[r2SCAN] Tb2ThNi2 (P4/mbm, no. 127) (remark: 4f moments left out): net spin moment = 0.0 μ_B/atom
[r2SCAN] Sr3GdAl8 (R3m, no. 160) (remark: the magnetic order is undecided): net spin moment = 0.0 μ_B/atom
[r2SCAN+rVV10] ilmenite-type CdGeO3: net spin moment = 0.0 μ_B/atom
[r2SCAN+rVV10] CsBaI3 (Cmcm, no. 63): net spin moment = 0.0 μ_B/atom
[HSE06+D3] Nb2MoO6(SeO3)(SeO4) (C2, no. 5): net spin moment = 0.0 μ_B/atom
[r2SCAN] GdCu2Sn2 (P4/nmm, no. 129): net spin moment = 0.0 μ_B/atom
[r2SCAN] Pt7AuO16 (C2/m, no. 12) (remark: the magnetic order is undecided): net spin moment = 0.0 μ_B/atom
[r2SCAN] NbGe2 (P6222, no. 180): net spin moment = 0.0 μ_B/atom
[r2SCAN] ZrPtGa (Pnma): net spin moment = 0.0 μ_B/atom
[PBEsol] Cu3RhCl6 (R3, no. 146): net spin moment = 0.0 μ_B/atom
[r2SCAN] CsAlSe2 (C2/c, no. 15): net spin moment = 0.0 μ_B/atom
[r2SCAN] BaBiO2Cl (Cmcm): net spin moment = 0.0 μ_B/atom
[r2SCAN] Mg2Pt3Ge (R-3m, no. 166): net spin moment = 0.0 μ_B/atom
[r2SCAN+rVV10] LiNpO4 (P21/c, no. 14): net spin moment = 0.0 μ_B/atom
[r2SCAN] Mg2ScAlO5 (P63/mmc, no. 194): net spin moment = 0.0 μ_B/atom
[r2SCAN+rVV10] PdPb3 (Cmce, no. 64): net spin moment = 0.0 μ_B/atom
[r2SCAN+U] CsCo3O6 (P-31m): net spin moment = 0.0 μ_B/atom
[r2SCAN] Sr3Pd2As2 (Immm, no. 71): net spin moment = 0.0 μ_B/atom
[r2SCAN] LiZnAlF6 (P2, no. 3): net spin moment = 0.0 μ_B/atom
[r2SCAN+rVV10] PbFCl-type BaBrF: net spin moment = 0.0 μ_B/atom
[r2SCAN] K2Zn3S4 (Ibam, no. 72): net spin moment = 0.0 μ_B/atom
[r2SCAN] NaTi2Cd2C (P-3m1): net spin moment = 0.0 μ_B/atom
[r2SCAN] LiAgO2 (P4/mbm, no. 127): net spin moment = 0.0 μ_B/atom
[r2SCAN] PdBi (Cmcm): net spin moment = 0.0 μ_B/atom
[r2SCAN] KBiO3 (Pn-3): net spin moment = 0.0 μ_B/atom
[r2SCAN] LaPd3B (Pm-3m, no. 221): net spin moment = 0.0 μ_B/atom
[r2SCAN] HoRuSi (Pnma, no. 62) (remark: 4f moments left out): net spin moment = 0.0 μ_B/atom
[r2SCAN+rVV10] Hf2N2Te (I4/mmm, no. 139): net spin moment = 0.0 μ_B/atom
[r2SCAN] Rh2SiTe2 (P-3m1): net spin moment = 0.0 μ_B/atom
[r2SCAN+rVV10] CeBC (C2/m, no. 12): net spin moment = 0.0 μ_B/atom
[r2SCAN] Nb2TcRhAs2 (P-4m2): net spin moment = 0.0 μ_B/atom
[r2SCAN+rVV10] BeW2S7 (C2, no. 5): net spin moment = 0.0 μ_B/atom